Computed values

| Crystal | Space group | Functional | Result |
|---|---|---|---|
| CoAlO3 | R-3 | r2SCAN | K_0 263 GPa |
| triclinic GdIn7Se20 (3 0 -1) | P1 | r2SCAN+rVV10 | specific surface energy 0.24 J m-2 |
| orthorhombic K3Co5O10 (1 1 0) | C222_1 | r2SCAN+U+rVV10 | specific surface energy 1.45 J m-2 |
| Co47BeSi23B | Pm | r2SCAN | shear modulus G 110 GPa; elastic modulus (E) 285 GPa |